Computed values

Within r2SCAN-L, Ru2Al3 in P-3m1 is found to have an average volume per atom of 15 Å³/atom.

ordered Mg2Si0.5Ge0.5O4 in F-43m was studied in PBEsol, where its compression modulus equals 176 GPa.

Al2Co3Ge2 in Immm (-0.5% biaxial strain parallel to (100)) was studied in SOGGA, where its electronic density of states near the Fermi level (within about 0.2 eV) equals 0.484 states/eV per atom.

Within HSE12, PtLaSi in I41md (-1.5% biaxial strain parallel to (001)) (remark: doubtful) is found to have an energy relative to the unstrained structure of 4.969 meV atom⁻¹.

ordered CuIn0.5Al0.5Te2 in I-42m was studied in PBEsol (remark: doubtful), where its m_e* equals 0.05 m_0.

RuVSi in I4mm (with the lattice vectors of MoRuSi) was studied in PBEsol, where its in-plane ρλ product equals 13.61 10⁻¹⁶ Ω m² and its ρλ product along [001] equals 8.057 10⁻¹⁶ Ω m².

Within PET-OMat-S (machine-learned potential), GaCuMg4 in I422 (remark: without LO-TO splitting) is found to have a highest optical phonon frequency at Γ of 256 1/cm.

Within r²SCAN, ordered Sn0.5Si0.5PbO4 in Cmmm is found to have a compression modulus of 190 GPa.